Computed values

When polar orthorhombic (Pca21) HfO$_2$ with Y on 6.25% of the cation sites and H on 3.12% of the anion sites (σ = 0, single SQS configuration, Hf$_{30}$Y$_2$O$_{62}$H$_2$) is calculated with r2SCAN+rVV10, the ECN of H is 3.0 and the mean interatomic distance from H to its bonded neighbors is 2.136 Å.

We ran HSE06 on r2SCAN geometries on AlAs (F-43m) with C on 3.12% of the As sites (6.8×10²⁰ cm⁻³) (periodic array of neutral dopants, at the undoped r2SCAN lattice, no spin-orbit coupling) (remark: not checked against measurements) and found that its hole Fermi energy (E$_v$ − E$_F$) with the acceptors replaced by host atoms and their holes compensated by jellium is 0.153 eV.

When one Ta atom on free-standing monolayer h-BN with a single B vacancy, at 2% biaxial tension (at the transition state for passing through) is calculated with r2SCAN+rVV10, the distance from the sheet's mid-plane is 0.06 Å, the net Bader charge of Ta is 1.64 e, the Hirshfeld spin moment of Ta is 0.00 μB, the total magnetisation is 0.0 μB, the distance of closest approach between Ta and N atoms is 1.88 Å and the distance of closest approach between Ta and B atoms is 2.66 Å.

When an In atom (bonded to 6 O; 3.79 Å from the defect) at interstitial H (charge +1; as a hydroxyl; nearest metals Ga at 2.5 Å, In at 2.6 Å, In at 2.7 Å, In at 2.8 Å and In at 2.8 Å) in a-In–Ga–Zn–O with cation ratio In:Ga:Zn = 3:2:1 is calculated with r2SCAN meta-GGA (remark: not checked against measurements; a learned potential made the glass; without the cell's charged background, about 0.2 eV higher per unit of positive charge; with the core hole its sign may differ), the initial-state In 1s binding energy relative to the average for indium in the defect-free film is 0.08 eV and the initial-state In 1s core-level binding energy shift relative to the same atom in the defect-free structure is 0.07 eV.

When an Os-on-Ga substitution ($\mathrm{Os_{Ga}}$) in monoclinic Ga$_2$O$_3$ (6-fold O-coordinated Ga site, mean distance 2.00 Å, total magnetic moment 3 μB for q = +2 and 2 μB for q = +1) is calculated with HSE06 hybrid DFT, the mass-weighted atomic displacement between the relaxed +2 and +1 charge states is 1.50 amu^½ Å and the maximum ionic displacement between the +2 and +1 charge states is 0.10 Å.

When the removal of one surface atom as AlCl3(g) on initially clean α-Al$_2$O$_3$(1$\bar{1}$02) slab in which 6.6 oxygen atoms per nm² have each been exchanged for 2 Cl (periodic surface cell, 1.22 nm² in area) is calculated with RPBE//r2SCAN+rVV10 (remark: not checked against measurements; a rebuilt layer, which a real surface needn't reach; an upper bound), the E$_{removal}$ (easiest site found, any ligands from the surface) is 0.35 eV.

When a Te-on-Sb substitution ($\mathrm{Te_{Sb}}$) in ordered AlSb$_{0.125}$As$_{0.875}$ (space group F$\bar{4}$3m) (ordered alloy, elemental reference states for all atomic chemical potentials) is calculated with HSE06 hybrid DFT (remark: not checked against measurements), the formation energy with the Fermi level at midgap is -0.58 eV, the preferred defect charge q with the electron chemical potential at mid-gap is 1 e and the formation energy in the +1 charge state with the Fermi level at the valence band maximum is -1.42 eV.

We ran rev-vdW-DF2 on HCO adsorbed on the Mo(321) surface precovered with 10.8 × 10^14 F atoms/cm² (slab area 1.11 × 10⁻¹⁴ cm² per cell) (remark: the layer rearranges into a higher form than its reference, and a lower one may exist) and found that its total net Bader charge summed over the adsorbate atoms is -1.00 e, its adsorption-induced work function shift Δφ is 0.30 eV and its ω$_{max}$ of the adsorbate (harmonic) is 2906 cm^-1.

We ran r2SCAN+rVV10 on SiH$_2$Cl$_2$ on m-ZrO$_2$($\bar{1}$11) bearing 2.3 singly coordinated OH, 2.3 bridging OH and 2.3 molecular H$_2$O per nm² (coverage 0.75 per nm², reacted: split into SiH2 (on O) and 2 × Cl (on Zr), 2 Si-Cl bonds opened) (remark: not checked against measurements; other products may be lower) and found that its reactive adsorption energy relative to the gas-phase molecule (negative = exothermic) is -1.96 eV.

When a H–Ti defect pair ($\mathrm{H_{i}}$–$\mathrm{Ti_{Hf}}$) in ordered Hf$_{0.5}$Zr$_{0.5}$O$_2$ (space group Pc) (polar orthorhombic phase, Hf and Zr in alternate (001) planes, charge -2, spin 1/2, about C1 symmetry, nucleus: Zr with 7 O at 2.05 to 2.25 Å, 3.42 Å from the atom with the most spin) is calculated with PBEsol on HSE06 geometries (remark: hardly checked against measurements for such a metal; the isotropic part is numerically unsure by about 3 MHz; the isotropic part lacks core polarization), the isotropic hyperfine parameter a for zirconium-91 is -4.16 MHz.

We ran PBEsol ΔSCF on HSE06 geometries on an O atom (bonded to 3 Hf at 2.10 to 2.13 Å; 4.4 Å from the defect's centre; 4.4 Å into the amorphous HfO2 from the interface) at interstitial O (charge -2; 5.8 Å into the amorphous HfO2 from the interface) in a stack of a-HfO$_2$/a-InGaZnO$_4$ stack (remark: atoms' shifts narrowly missed their lab check; one small model of the interface; includes a wider rearrangement of the stack; atoms move off their sites) and found that its E$_B$(O 1s, with defect) − E$_B$(O 1s, same atom without defect) is 0.44 eV, its O 1s chemical shift due to initial-state effects, relative to the same atom in the defect-free system is 0.36 eV and its ΔE$_B$^final(O 1s), screening term only, vs. the same atom without the defect is 0.08 eV.

When a F–Be defect pair ($\mathrm{F_{i}}$–$\mathrm{Be_{Si}}$) in 4H-SiC (4H polytype, charge 0, spin 1/2, on the hexagonal site of Si, about Cs symmetry, nucleus: C with 4 Si at 1.88 to 1.89 Å, 2.87 Å from the atom with the most spin, mean of 2 alike) is calculated with PBEsol on HSE06 geometries, the isotropic ¹³C hyperfine coupling constant is 9.28 MHz, the ¹³C anisotropic hyperfine parameter b (A∥ = a + 2b) is 4.68 MHz and the N↑ − N↓ in the atom's Voronoi cell is 0.042 electrons.

We ran r2SCAN with half a core hole on a hydroxyl's O at interstitial H (charge +1) in a-In–Ga–Zn–O with cation ratio In:Ga:Zn = 1:3:2 (remark: such values missed their lab check; a learned potential made the glass; some sites include a lasting rearrangement of the glass) and found that its O K-edge XAS onset energy averaged over 35 sites (at a cross section of 0.25 Mb, broadened by 1 eV, aligned to the experimental ZnO peak) is 533.82 eV, its O K-edge XANES onset energy (minimum across 35 sites, 0.25 Mb cross-section criterion, 1 eV broadening, energy scale aligned with the measured ZnO peak) is 532.66 eV, its onset energy E$_{onset}$ of the O K absorption edge at 0.25 Mb (largest of 35 site values, 1 eV broadening, calibrated against the measured ZnO peak) is 534.72 eV, its 1σ dispersion in the onset position of the oxygen K absorption edge over 35 sites is 0.49 eV, its 3-site average of the K-shell photoabsorption threshold E$_{th}$ of O in 2-fold Ga coordination (0.25 Mb crossing, 1 eV smearing, calibrated to the experimental ZnO peak position) is 534.28 eV and its ⟨E$_{onset}$⟩ of O K-edge XAS over the 5 sites bound to 1 Ga and 1 Zn (σ = 0.25 Mb, 1 eV smearing, energy scale set by the measured ZnO peak) is 534.25 eV.

When the gas-phase ligand exchange Al(CH3CH(CH3)O)(CH3)2 + GeH4 → AlH(CH3CH(CH3)O)(CH3) + GeH3CH3 is calculated with transition-state theory with Eckart tunneling on PBE0-D3(BJ)//ωB97X-D3(BJ) (remark: not checked against measurements), the log10 of the high-pressure-limit rate constant (cm³ molecule⁻¹ s⁻¹) at 100 °C is -31.6, the log10 of the high-pressure-limit rate constant (cm³ molecule⁻¹ s⁻¹) at 200 °C is -28.1, the log10 of the high-pressure-limit rate constant (cm³ molecule⁻¹ s⁻¹) at 300 °C is -25.7 and the log10 of the high-pressure-limit rate constant (cm³ molecule⁻¹ s⁻¹) at 400 °C is -24.0.

We ran r2SCAN+rVV10 on a surface Si atom (bonded to 2 Si and 3 Ti, and to S of the adsorbate; 0.1 Å below the adsorbate-free surface's top heavy atom) beside reacted SOCl2 (split into S (on Si and Ti), O (on Si and Ti) and 2 × Cl (on Ti)) on TiSi$_2$(001) (Strukturbericht C54, clean surface) (surface concentration Γ = 0.64 nm⁻²) (remark: the thin slab distorts; the surface is metastable, as it has a lower form; other products may be lower) and found that its minimum bond distance r$_{min}$(Si–Si) is 2.41 Å, its longest Si-Si bond distance is 2.47 Å, its smallest bonded Si–Ti distance is 2.56 Å, its max. Si-Ti bond distance is 2.63 Å and its Si(surface)-S(adsorbate) bond distance is 2.25 Å.

We ran r2SCAN meta-GGA on an O atom (bonded to 1 In, 1 Ga and 1 Zn; 3.72 Å from the defect) at an O vacancy holding two H (charge +2; as one H on metal and a hydroxyl; the missing O was bonded to 2 In and 1 Zn; nearest metals In at 1.8 Å, Zn at 2.5 Å, Zn at 2.7 Å, In at 2.8 Å and Zn at 3.2 Å) in amorphous In-Ga-Zn oxide (In:Ga:Zn = 2:1:2) (remark: such values missed their lab check; a learned potential made the glass; the structure isn't a minimum in HSE06; includes a lasting rearrangement of the glass) and found that its ¹⁷O quadrupole coupling C_Q (eQV_zz/h) is 5.66 MHz and its asymmetry parameter η of the electric field gradient tensor is 0.48.